Simulation summary

compound	symmetry	case	theory	remark	b-direction κph at 300 K from the Peierls–Boltzmann equation at the r²SCAN level, with one element assigned a different atomic mass [W/(m·K)]	c-axis lattice thermal conductivity at 300 K from the Boltzmann transport equation in r2SCAN with the atomic mass of one element altered [W/(m·K)]
Li2EuGeS4	No. 121	temperature: 300, mass of: Eu, mass: 61.7	Boltzmann equation in r2SCAN, with Eu's mass set to 61.7	without scattering by spins	4.02	3.12